With r²SCAN, we obtain for monoclinic Ta3CN2 (space group Cm, monoclinic) a mean Ta-site bond distance (CN = 6) of 2.237 angstrom. Calculations on monoclinic Hf3TaSe6Te2 (space group P2/m, monoclinic) with r²SCAN+D3(BJ) yield a mean Ta-site bond distance (CN = 6) of 2.740 angstrom.